{"compound": "ZrGeO3", "space_group": "R-3", "method": "phonons at Γ and the response to a field (r²SCAN+U+rVV10)", "total (electronic + ionic) dielectric constant passed to AMSET": 20.1, "effective polar-optical-phonon (POP) energy [meV]": 75}
{"compound": "trigonal WTeSe", "space_group": "P-3m1, No. 164", "system": "temperature: 900, carriers: electrons, doping: 19", "method": "phonons at Γ and the response to a field (r²SCAN+rVV10)", "total (electronic + ionic) dielectric constant passed to AMSET": 13.3, "effective polar-optical-phonon (POP) energy [meV]": 24}
{"compound": "monoclinic Mg3Te2Se", "space_group": "Cc, No. 9", "method": "phonons at Γ and the response to a field (r²SCAN+rVV10)", "total (electronic + ionic) dielectric constant passed to AMSET": 7.1, "effective polar-optical-phonon (POP) energy [meV]": 38}
{"compound": "tetragonal Ga2MoO6", "space_group": "P4_2/mnm, No. 136", "method": "phonons at Γ and the response to a field (r²SCAN)", "total (electronic + ionic) dielectric constant passed to AMSET": 48.7, "effective polar-optical-phonon (POP) energy [meV]": 64}